Computed values

Q: What does GGA-PBEsol give for CoPtNi₂Al₄(110) surface (P4mm) (6.1 Å slab)?
A: The surface energy is 1.79 J/m².

Task: estimate the MACE-MPA-0 (machine-learned potential) result for a neutral yttrium-site vacancy (V_{Y}) in Mg₃Y₃Pt₂Cu (P31m) (27 atoms per supercell, pure elements as reference).
Answer: formation energy 2.76 eV

Task: estimate the GAM result for Sc₈C₃N (R3̄m).
Answer: density of states within about 0.4 eV of the Fermi level 0.627 states/eV per atom

Q: What does HSE give for a neutral Mo vacancy in Ta3W3Mo (Cm) (28-atom cell)?
A: The density of states within about 0.4 eV of the Fermi level is 0.607 states/eV per atom.

Task: estimate the r²SCAN result for a thin (110)-oriented layer of CaScZnGa (thickness of about 7 Å, with substitution of the outermost Ca by Mg).
Answer: density of states within about 0.2 eV of the Fermi level 0.544 states/eV per atom

Q: What does HSE give for Ta₄Nb₂C₅ (C2/m) (remark: doubtful: it includes the strain energy of another functional's geometry)?
A: The formation energy is -0.78 eV per atom.

Q: What does rVV10 give for a nanosheet of TaMoSe₃Te (Cm) (1-layer-thick film)?
A: The ionization energy is 5.29 eV.

Task: estimate the r²SCAN result for NbW₄CN₄ (P3m1).
Answer: lattice constant a 2.891 Å and lattice constant c 14.35 Å

Task: estimate the LDA result for a chromium atom occupying a tungsten lattice site (Cr_{W}) (site 1 of 2) in TiW₄Si₁₀ (I4/mmm) (12.5% Cr doping).
Answer: density of states within about 0.4 eV of the Fermi level 0.215 states/eV per atom

Task: estimate the r²SCAN result for Co₂NiCu(100) surface (I4̄m2) (5.3 Å slab) (remark: doubtful: it includes the strain energy of another functional's geometry).
Answer: surface energy 2.26 J/m²

Task: estimate the r²SCAN result for Sc₃PtGa₂Al₃(101̄0) surface (P6̄2m) (17.3 Å slab).
Answer: work function 3.76 eV

Q: What does GGA-PBEsol give for a (100) film of ScMnSi (about 8 Å thick (on the ordered crystal's own axes), with V for the outermost Mn)?
A: The calculated band gap is 0.00 eV.